DFT results

Cr2AlTlO8 in C2/m by r²SCAN => V/N 14.9 Å^3/atom
In2Ti2C in R-3m by r²SCAN => free-carrier plasma frequency 4.47 eV, rms electron group velocity at EF 5.62 ×10⁵ m/s, product of resistivity and mean free path 14.8 ×10⁻¹⁶ Ω m², minimum plasma frequency 2.15 eV, maximum plasma energy ħω_p 5.26 eV, product of resistivity and electron mean free path along the most favourable axis 10.7 ×10⁻¹⁶ Ω m²
SrSb2Se4 in Cmcm by r²SCAN+SOC => valence-band spin splitting 0.00 meV, α (VB spin splitting) 0.00 eV Å, conduction-electron spin splitting 0.00 meV, linear spin-splitting coefficient of the conduction band 0.00 eV Å
Sn2CuBa2F14 in C2/c by r²SCAN+U => valence band edge splitting ΔEv between spin channels 0.01 eV, absolute difference between majority- and minority-spin CBM energies 1.32 eV